a free-standing (101) film of 8 cation layers cut from polar orthorhombic (Pca21) Hf0.5Zr0.5O2, polar axis c, Hf and Zr in alternate planes, with 3 H2O taken up on each face and 1 × (H⁺ taken off on the positive face and H⁺ added on the negative face) per 37 Å² cell by LDA on r2SCAN+rVV10 geometries (remark: not checked against measurements) -> surface formation energy (mean of both faces, relative to the crystal and free H2O at 0 K) -0.44 J/m², E_form from bulk monoclinic P21/c and free molecular H2O at 0 K -81.9 meV per cation, bulk energy difference ΔE, parent phase minus monoclinic (P21/c) phase 43.3 meV per cation, total adsorption energy E_ads of H2O per cell, referenced to the clean film (negative = exothermic) -11.447 eV